{"formula": "LiCl", "sg": "Immm", "case": "sulfur on the chlorine site, doped at 1 in 27, biaxially strained by +1.5% in the (110) plane", "xc": "PBE", "remark": "doubtful: it includes the strain energy of another functional's geometry", "energy of substitution [eV]": 3.33}
{"formula": "B20 CoSi", "sg": "P213", "case": "aluminum on the silicon site, sublattice concentration 1/16", "xc": "SevenNet-0 (machine-learned potential)", "energy of substitution [eV]": -0.19}
{"formula": "YPtBi", "sg": "F-43m", "case": "Ag substituting for Pt, 1 in 8", "xc": "SevenNet-l3i5 (machine-learned potential)", "energy of substitution [eV]": 1.38}
{"formula": "SnCdSe2", "sg": "P4/mmm", "case": "gallium on the cadmium site, sublattice concentration 1/8", "xc": "PET-OMat-S (machine-learned potential)", "energy of substitution [eV]": 0.14}
{"formula": "TiCrP", "sg": "P-62m", "case": "manganese on the chromium site, sublattice concentration 1/9", "xc": "PET-OMat-S (machine-learned potential)", "energy of substitution [eV]": -0.29}
{"formula": "Cd5ZnSe6", "sg": "R3", "case": "bismuth on the cadmium site (site 2 of 3), sublattice concentration 1/10", "xc": "PBEsol", "energy of substitution [eV]": 1.92}
{"formula": "Ga6N5P", "sg": "Cm", "case": "carbon on the nitrogen site (site 3 of 5), sublattice concentration 1/10", "xc": "r2SCAN", "remark": "doubtful", "energy of substitution [eV]": 2.15}
{"formula": "M'-YTaO4", "sg": "P2/c", "case": "La substituting for Y, 1 in 4", "xc": "PBEsol", "energy of substitution [eV]": 0.42}
{"formula": "Be3CdO4", "sg": "Pm", "case": "indium on the cadmium site, sublattice concentration 1/4", "xc": "PBEsol", "energy of substitution [eV]": 0.30}
{"formula": "Pt3NiSi4", "sg": "Pm", "case": "Al substituting for Si (next to 2 Ni and 4 Pt), 1 in 16", "xc": "PBEsol", "energy of substitution [eV]": -0.58}
{"formula": "tetragonal SrHfO3", "sg": "I4/mcm", "case": "Y substituting for Sr, 1 in 6", "xc": "vdW-DF-cx", "remark": "doubtful: it includes the strain energy of another functional's geometry", "energy of substitution [eV]": 1.93}
{"formula": "beta-Si3N4", "case": "carbon on the nitrogen site (site 2 of 2), sublattice concentration 1/16", "xc": "PBE+D3", "remark": "doubtful: it includes the strain energy of another functional's geometry", "energy of substitution [eV]": 3.52}
{"formula": "Bi2Sb2SeSTe4", "case": "lead on the antimony site (site 2 of 2) in a sheet, sublattice concentration 1/4", "xc": "PBE", "remark": "doubtful", "energy of substitution [eV]": 0.09}
{"formula": "LiPdGa2", "sg": "Fm-3m", "case": "gold on the palladium site, sublattice concentration 1/8", "xc": "PBEsol", "energy of substitution [eV]": 0.73}
{"formula": "TaTe2", "sg": "P63/mmc", "case": "arsenic on the tellurium site, sublattice concentration 1/16", "xc": "PBE+D3(BJ)", "remark": "doubtful: the cells may differ in a second way, such as a distortion that only some of them made, so their differences needn't come from the stated change", "energy of substitution [eV]": 0.58}
{"formula": "GeSi6", "sg": "Cm", "case": "arsenic on the germanium site (site 2 of 2), sublattice concentration 1/6", "xc": "r2SCAN", "energy of substitution [eV]": 0.62}